[r2SCAN+rVV10] As1 H1 K4 in #15: electron mass (at 2° from c) = 0.35 m_e, electron mass (along b) = 1.1 m_e, electron mass (at 2° from the normal to the bc plane) = 2.1 m_e